optB88-vdW on rev-vdW-DF2 geometries predicts that an ordered monolayer of the amine C12H27N (R-NH2 → RNH2*, R = dodecyl) on pristine (001) facet of monoclinic-phase ZrO2 (Γ = 3.73 molecules nm⁻², 1/cell) (remark: this kind of calculation missed its lab check; such changes were mostly too negative; the surface may rebuild to a lower form) has a coating-induced vacuum level shift without band bending of -2.33 eV.